* MgNi2B2 [I4/mmm]: r²SCAN bulk modulus 195 GPa
* CaSiS3 [Pm-3m]: GAM bulk modulus 71 GPa